Computed values

formula	symmetry	case	method	remark	result
Ruddlesden-Popper Zn2K3F7	-	O_F, 8g site at (0, 0.5, 0.09)	r2SCAN with HSE06 band edges	-	unpaired electron number in the q = +1 state 2; unpaired electron number in the q = 0 state 1; unpaired electron number in the q = -1 state 0.00
Mg2B24C	P-4n2	H_i	r2SCAN with HSE06 band edges	-	unpaired electron number in the q = +1 state 0.00; unpaired electron number in the q = 0 state 1; unpaired electron number in the q = -1 state 0.00
ScY3O6	Ia-3	Mg_Sc	r2SCAN with HSE06 band edges	-	unpaired electron number in the q = +1 state 0.00; unpaired electron number in the q = 0 state 1; unpaired electron number in the q = -1 state 0.00
Hf3Y4O12	P-1	Zr_Y, 2i site at (0.11, 0.13, 0.4)	r2SCAN with HSE06 band edges	further charges may be stable	unpaired electron number in the q = +1 state 0.00; unpaired electron number in the q = 0 state 1
LiCl·H2O	Cmcm	V_H	r2SCAN with HSE06 band edges	-	unpaired electron number in the q = +1 state 0.00; unpaired electron number in the q = 0 state 1; unpaired electron number in the q = -1 state 0.00
Ti2CaO5	Pbam	H_i	r2SCAN with HSE06 band edges	-	unpaired electron number in the q = +1 state 0.00; unpaired electron number in the q = 0 state 1; unpaired electron number in the q = -1 state 0.00
2H-WSe2	-	P_W	r2SCAN+rVV10 with HSE06 band edges	further charges may be stable	unpaired electron number in the q = 0 state 1; unpaired electron number in the q = -1 state 0.00
SnMg6O8	Fm-3m	Co_Sn	r2SCAN with HSE06 band edges	The perfect crystal gains by a distortion that a defect or a carrier set off in another calculation, so it is probably unstable at 0 K, and these numbers are for the undistorted form; Its formation energy is below zero at every Fermi level, so either the crystal takes up this defect in bulk, or a competing phase that would limit it isn't listed	unpaired electron number in the q = +1 state 2; unpaired electron number in the q = 0 state 1; unpaired electron number in the q = -1 state 0.00; unpaired electron number in the q = -2 state 3
orpiment (As2S3)	-	N_S, Wyckoff position 4e at (0.39, 0.62, 0.9)	r2SCAN+rVV10 with HSE06 band edges	-	unpaired electron number in the q = +1 state 0.00; unpaired electron number in the q = 0 state 1; unpaired electron number in the q = -1 state 0.00
NdI3O9	P2_1/c	O_i	r2SCAN with HSE06 band edges	-	unpaired electron number in the q = +2 state 2; unpaired electron number in the q = +1 state 1; unpaired electron number in the q = 0 state 0.00; unpaired electron number in the q = -2 state 0.00
Al3AgAs2Se2	P-4m2	V_Se	r2SCAN with HSE06 band edges	-	unpaired electron number in the q = +2 state 0.00; unpaired electron number in the q = 0 state 0.00; unpaired electron number in the q = -1 state 1; unpaired electron number in the q = -2 state 0.00
ScLi2IO6	R3	V_Li, Wyckoff position 3a (0, 0, 0.49)	r2SCAN with HSE06 band edges	further charges may be stable	unpaired electron number in the q = 0 state 1; unpaired electron number in the q = -1 state 0.00